First-principles data

## Nb4Au [C2/m], (100)-oriented surface, t_film = 13.4 Å
HSEsol results
computed E_gap: 0.00 eV